Computed values

Q: What does r2SCAN give for Lu1 S8 V6 (P2/c, No. 13)?
A: The density is 4.73 g/cm³, the energy above competing phases is 32 meV/atom and the cohesive energy is 5.19 eV/atom.

Q: What does r2SCAN+rVV10 give for Ba2 Sb2 Zn1 (Ibam, No. 72)?
A: The density is 5.45 g/cm³, the energy above competing phases is -58 meV/atom and the cohesive energy is 3.41 eV/atom.

Task: estimate the r2SCAN+rVV10 result for As2 F6 Hg6 S2 Si1 (P3m1, No. 156).
Answer: density 6.80 g/cm³, energy above competing phases -16 meV/atom and cohesive energy 3.04 eV/atom

Q: What does revTPSS give for In1 Pt4 Sb3 (P6_3/mmc, No. 194)?
A: The density is 12.74 g/cm³ and the states at Fermi level is 0.45 per eV per atom.

Task: estimate the r2SCAN result for La12CrMo11N36 (P1).
Answer: density 5.60 g/cm³, energy above competing phases 19 meV/atom and cohesive energy 5.83 eV/atom

Task: estimate the r2SCAN result for Al1 Si1 Ta1 (Fdd2, No. 43).
Answer: density 8.51 g/cm³, energy above competing phases 69 meV/atom, cohesive energy 5.78 eV/atom and states at Fermi level 0.29 per eV per atom

Task: estimate the r2SCAN result for D019 MoIr3.
Answer: density 19.43 g/cm³, energy above competing phases -68 meV/atom, cohesive energy 7.09 eV/atom and states at Fermi level 0.53 per eV per atom

Q: What does r2SCAN+rVV10 give for Sr2Ag2SeSF2 (P4/nmm)?
A: The density is 5.86 g/cm³, the energy above competing phases is 2 meV/atom and the cohesive energy is 4.51 eV/atom.

When Ac (fcc, Fm-3m) is measured, the density is 10060 kg/m³.
Q: What does r2SCAN give for Ac (Fm-3m, No. 225) (spin polarization neglected)?
A: The density is 8.15 g/cm³, the cohesive energy is 3.52 eV/atom and the states at Fermi level is 1.912 per eV per atom.

Q: What does r2SCAN+rVV10 give for Au2 Sr3 Zn3 (Cmcm, No. 63)?
A: The density is 6.78 g/cm³, the energy above competing phases is 28 meV/atom, the cohesive energy is 2.80 eV/atom and the states at Fermi level is 0.63 per eV per atom.

In experiments on Cs2 O1 (R-3m), the density is 4.65 g/cm³.
Task: estimate the optB86b-vdW result for Cs2 O1 (P-3m1, No. 164).
Answer: density 4.75 g/cm³ and energy above competing phases -149 meV/atom

Task: estimate the r2SCAN result for ordered Cs2Li2CuGaSe2.5S1.5 (C2, No. 5).
Answer: density 4.36 g/cm³, energy above competing phases 30 meV/atom and cohesive energy 3.39 eV/atom